Simulation summary

- gamma-MoC, boron replacing carbon, 1 out of 18: PET-OMat-S (machine-learned potential) substitution energy E<sub>sub</sub> 0.4 eV
- NbMoN (P3m1), tin replacing niobium, 1 out of 9: r2SCAN substitution energy E<sub>sub</sub> 2.5 eV
- Sc<sub>2</sub>Cu<sub>3</sub>Ga (R-3m), cadmium replacing gallium, 1 out of 4: HSE06 substitution energy E<sub>sub</sub> 1.2 eV
- MgMoN<sub>2</sub> (P6<sub>3</sub>/mmc), calcium replacing magnesium, 1 out of 8: PBEsol substitution energy E<sub>sub</sub> 0.2 eV
- HfZr<sub>2</sub>Cu (P4/mmm), tantalum replacing hafnium, 1 out of 8: PET-MAD-S 1.6 (machine-learned potential) substitution energy E<sub>sub</sub> 0.2 eV
- AlB2-type MgB<sub>2</sub>, carbon replacing boron, 1 out of 48: r2SCAN+rVV10 substitution energy E<sub>sub</sub> 0.1 eV
- PtNiCu<sub>3</sub> (C2), iron replacing nickel, 1 out of 7: r2SCAN substitution energy E<sub>sub</sub> 0.0 eV
- TlCuHfS<sub>3</sub> (Cmcm), nitrogen replacing sulfur (3-fold site), 1 out of 18: LDA (remark: doubtful: it includes the strain energy of another functional's geometry) substitution energy E<sub>sub</sub> 1.4 eV
- MgWRh6 (P4/mmm), V substituting for W, 1 in 4: r2SCAN substitution energy E<sub>sub</sub> -0.2 eV
- Mn<sub>4</sub>Al<sub>13</sub>Si<sub>4</sub> (I-4m2), copper replacing manganese, 1 out of 8: r2SCAN (remark: doubtful) substitution energy E<sub>sub</sub> 1.4 eV
- SrRhNiGa<sub>2</sub> (I-4m2), platinum replacing rhodium, 1 out of 5: HSE06 substitution energy E<sub>sub</sub> -0.1 eV
- CuPtF<sub>6</sub> (P-1), chromium replacing platinum, 1 out of 6: r2SCAN+rVV10 substitution energy E<sub>sub</sub> -5.9 eV
- InSbO<sub>3</sub>, mercury replacing indium in a sheet, 1 out of 6: WC substitution energy E<sub>sub</sub> 4.0 eV
- Sr<sub>3</sub>MgV<sub>2</sub>O<sub>9</sub> (P-3m1), molybdenum replacing vanadium, 1 out of 6: r2SCAN substitution energy E<sub>sub</sub> 1.1 eV
- EuCoGe3 (I4mm), Al substituting for Ge (6-fold site), 1 in 15: SevenNet-0 (machine-learned potential) substitution energy E<sub>sub</sub> -0.1 eV
- MoP<sub>2</sub> (Cmc2<sub>1</sub>), cadmium replacing molybdenum, 1 out of 12: AM05 (remark: doubtful: it includes the strain energy of another functional's geometry) substitution energy E<sub>sub</sub> 4.5 eV
- ordered GeS<sub>0.25</sub>Te<sub>0.75</sub> (Cm), antimony replacing tellurium (site 1 of 4), 1 out of 12: MACE-MPA-0 (machine-learned potential) substitution energy E<sub>sub</sub> 0.7 eV
- CrAlF<sub>6</sub> (P-31c), indium replacing aluminum, 1 out of 6: HSE06 (remark: doubtful: it includes the strain energy of another functional's geometry) substitution energy E<sub>sub</sub> 4.6 eV
- tavorite LiFeSO<sub>4</sub>F (P-1), vanadium replacing sulfur, 1 out of 4: r2SCAN substitution energy E<sub>sub</sub> -4.1 eV
- Ca<sub>2</sub>CuGa<sub>3</sub>Al<sub>4</sub> (C222), germanium replacing gallium (5-fold site), 1 out of 9: HSE06 substitution energy E<sub>sub</sub> 0.1 eV
- Sc<sub>2</sub>C (P-3m1), iron replacing scandium, 1 out of 18: vdW-DF2 (remark: doubtful: it includes the strain energy of another functional's geometry) substitution energy E<sub>sub</sub> 1.5 eV
- chalcopyrite CuAlTe<sub>2</sub>, tin replacing copper, 1 out of 10: r2SCAN+D3(BJ) (remark: doubtful: it includes the strain energy of another functional's geometry) substitution energy E<sub>sub</sub> 2.7 eV
- FeAl<sub>6</sub> (Cmcm), tin replacing iron, 1 out of 4: HSE06 substitution energy E<sub>sub</sub> 3.0 eV
- ordered Ge<sub>0.375</sub>Si<sub>0.625</sub> (I-42m), arsenic replacing germanium (site 1 of 2), 1 out of 24: HSE06 (remark: doubtful: it includes the strain energy of another functional's geometry) substitution energy E<sub>sub</sub> 0.6 eV